GeBr2 [P21/c]
functional: r²SCAN+rVV10
electron DOS mass m$_{de}$: 0.61 m_0
electron effective density of states (Nc) at 300 K: 1.2e+19 per cm³
energy separation between the two lowest conduction bands: 0.20 eV
hole effective mass m$_p$*: 2.6 m_0
density of states effective mass of holes: 4.3 m_0
N$_v$ at 300 K: 2.3e+20 per cm³

V4Cr2Al3C3 [C2/c]
functional: r²SCAN
shear elastic modulus: 139 GPa
Young's modulus E: 325 GPa
transverse contraction ratio: 0.17
D$_{calc}$: 5.04 g/cm^3
bulk modulus of elasticity: 165 GPa
universal anisotropy index A^U: 0.06

RbZn$_2$(BO$_3$)Cl$_2$ [R32]
functional: r²SCAN
Zn NQCC (absolute value): 2.36 MHz
highest-frequency Zn NQR line: 0.708 MHz
zz component of the B electric-field-gradient tensor in its principal axis system: 2.55 ×10²¹ V/m²
quadrupole asymmetry parameter for boron: 0.00
B NQCC (absolute value): 2.51 MHz
highest-frequency B NQR line: 1.25 MHz

La$_5$Y [P4/mmm]
functional: r²SCAN
magnetic moment: 0.0 μB/atom